When neutral antisite sulfur on the titanium sublattice in TiMnInS3 (Cmcm) (36-atom cell, from the pure elements) is calculated with PET-OMat-S (machine-learned potential) (remark: not the ground state), the ΔEf is 5.1 eV.
We ran PBEsol on neutral antisite nickel on the silicon sublattice (next to 8 Co and 2 Ni) in NiCo3Si2 (Pmn21) (24-atom cell, from the pure elements) and found that its ΔEf is 2.4 eV.
We ran PBEsol on a neutral Bi interstitial in CuBiMo2O8 (P1) (36-atom cell, from the pure elements) and found that its ΔEf is 2.0 eV.
We ran PET-MAD-S 1.6 (machine-learned potential) on a neutral nitrogen interstitial defect in MoTa3S7Se (R3m) (36-atom cell, from the pure elements) (remark: doubtful: it includes the strain energy of another functional's geometry) and found that its ΔEf is 1.7 eV.
When a neutral Si vacancy (site 2 of 2) in PtPdSi2 (P21/m) (32-atom cell, from the pure elements) is calculated with PET-OMAD-S (machine-learned potential), the ΔEf is 1.2 eV.
When the neutral zirconium vacancy in RuZr4 (I4/m) (25-atom cell, Ru-rich) is calculated with HSE06 (remark: doubtful: it includes the strain energy of another functional's geometry), the ΔEf is 2.2 eV.
When neutral antisite tantalum on the tellurium sublattice (site 3 of 4) in WTa2Se2Te4 (P3m1) (36-atom cell, from the pure elements) is calculated with r²SCAN (remark: doubtful: it includes the strain energy of another functional's geometry), the ΔEf is 2.5 eV.
When the neutral germanium vacancy (6-fold site) in TiZrGe2O8 (Cm) (36-atom cell, from the pure elements) is calculated with HSE06 (remark: doubtful: it includes the strain energy of another functional's geometry), the ΔEf is 12.5 eV.
We ran PBEsol on neutral antisite bismuth on the silver sublattice (site 5 of 7) in BiAg14Au (Amm2) (32-atom cell, from the pure elements) and found that its ΔEf is 0.3 eV.
When neutral antisite silicon on the nickel sublattice (4-fold site) in Ni2LaSi2 (P4/nmm) (30-atom cell, from the pure elements) is calculated with r2SCAN+rVV10, the ΔEf is 0.1 eV.
When a neutral sulfur self-interstitial in CdCs2S2 (Ibam) (50-atom cell, from the pure elements) is calculated with r2SCAN+D4, the ΔEf is 0.1 eV.
We ran r²SCAN on the neutral strontium vacancy (site 2 of 5) in CaSr11 (P4/mmm) (24-atom cell, Sr-rich) and found that its ΔEf is 1.2 eV.
We ran PBEsol on a neutral Ti vacancy in DyTi2Ga4 (I4/mmm) (28-atom cell, from the pure elements) and found that its ΔEf is 2.1 eV.
We ran vdW-DF3-opt1 on the neutral sulfur vacancy (site 2 of 2) in BiY6As2S3 (P-1) (36-atom cell, from the pure elements) (remark: doubtful: it includes the strain energy of another functional's geometry) and found that its ΔEf is 4.8 eV.
We ran LDA on the neutral molybdenum vacancy (next to 2 S) in Mo3WS4Te4 (Pmm2) (24-atom cell, from the pure elements) (remark: doubtful: it includes the strain energy of another functional's geometry) and found that its ΔEf is 4.1 eV.
We ran MS2 on neutral antisite ruthenium on the tantalum sublattice in RuW2Ta2 (I4/mmm) (25-atom cell, from the pure elements) (remark: doubtful: it includes the strain energy of another functional's geometry) and found that its ΔEf is 1.3 eV.